DFT results

Crystal, Symmetry, Method, Result
Li₂CeVO₄, No. 119, r2SCAN+U, effective hole mass parallel to the ab plane 3.7 m_0
AgCdAlTe₃, No. 8, r2SCAN+rVV10, hole eff. mass (b direction) 0.21 m_0; hole effective mass along [001] 1.2 m_0; hole effective mass along a* 18 m_0
FeZr₃F₁₅, No. 167, r2SCAN+U, effective hole mass parallel to the ab plane 9.8 m_0; hole effective mass along [001] 12 m_0
C14H12N2O5, P-1, r2SCAN+rVV10, effective mass of holes at 6° to the a-axis 7.1 m_0; effective mass of holes at 16° to the ac-plane normal 13 m_0
AgP₃O₉, No. 20, r2SCAN, hole eff. mass (b direction) 0.92 m_0; a-axis hole effective mass 0.98 m_0; hole effective mass along [001] 23 m_0
SrTeCl₆, No. 148, r2SCAN+rVV10, effective hole mass parallel to the ab plane 6.0 m_0; hole effective mass along [001] 4.6 m_0
C₁₄H₂₀CoCuN₄O₁₂, No. 2, r2SCAN+rVV10, effective mass of holes in the [110] direction 7.9 m_0
K₂PdBrF₃, No. 38, r2SCAN, a-axis hole effective mass 0.62 m_0; hole effective mass along [001] 16 m_0
Ba₃ScB₉O₁₈, No. 176, r2SCAN, effective hole mass parallel to the ab plane 3.9 m_0
CuMgInTe₃, No. 8, r2SCAN+rVV10, hole eff. mass (b direction) 0.23 m_0; hole effective mass at 3° from the c axis 0.97 m_0; hole effective mass mh* at 3° from the (100) normal 13 m_0
AgAuF₅, No. 15, r2SCAN+rVV10, hole mass 5° off [101] 2.5 m_0; hole eff. mass (b direction) 5.3 m_0; hole mass 16° off [10−1] 10 m_0
CsTcHCl6, Cm, r2SCAN+rVV10, hole eff. mass (b direction) 2.2 m_0
C₁₂H₂₀N₄O₁₂P₄, No. 2, r2SCAN+rVV10, mh* (12° from b) 12 m_0; hole effective mass mh* at 20° from the (100) normal 25 m_0
CsK₂TlI₄, No. 10, r2SCAN+rVV10, effective mass of holes at 4° to the ab-plane normal 1.5 m_0; hole eff. mass (b direction) 3.9 m_0; effective mass of holes at 4° to the a-axis 7.9 m_0
Rb3HS, P-1, r2SCAN+rVV10, effective mass of holes at 8° to the a-axis 4.2 m_0; effective mass of holes at 10° to the ac-plane normal 8.3 m_0; effective mass of holes at 11° to the ab-plane normal 18 m_0
RbMn2Br6, C2/m, r2SCAN+U+rVV10, hole effective mass at 2° from the c axis 3.8 m_0; hole effective mass mh* at 2° from the (100) normal 37 m_0